Computed values

## sodium thallium arsenide (Na₂TlAs) (space group P2₁/m), (010) facet, 9.1 Å film
hybrid DFT (HSE06) results
VBM depth below vacuum: 3.47 eV

## Cu₃AsS₄ (space group P-43m), In(Cu), 1 in 12
OFR2 results
average DOS within approximately ±0.4 eV of the Fermi level: 0.368 states/eV per atom

## AuInSn₂ intermetallic (space group R3m), (11-20) facet, 6.5 Å film
DFT (LDA) results
remark: doubtful
work function φ: 4.18 eV

## NbNi₂Sn intermetallic (space group Fm-3m), (110) facet, 10.8 Å film
r2SCAN+rVV10 results
work function φ: 4.69 eV

## Ti2Sn (space group Cmcm)
MS-PBEl results
average DOS within approximately ±0.4 eV of the Fermi level: 1.055 states/eV per atom

## Ge₃Si (space group Pmma), Pb(Ge) (site 3 of 3), 1 in 24
DFT (r2SCAN) results
cell length a: 3.990 Å
unit-cell parameter b: 3.999 Å
lattice constant c: 11.28 Å
average bond length at the dopant site (4 nearest neighbors): 2.613 Å
change in average atomic volume: 2.087 %

## MnPdCo₆ intermetallic (space group P-6m2)
DFT (r2SCAN) results
average DOS within approximately ±0.4 eV of the Fermi level: 0.809 states/eV per atom
spin polarisation of the electronic states near the Fermi level: -66.62 %
largest local magnetic moment (spin contribution): 3.565 μB

## hafnium titanium oxide (Hf₂TiO₆) (space group P4₂/mnm), (001) facet, 14.0 Å film
HISS results
conduction band minimum below the vacuum level: 1.39 eV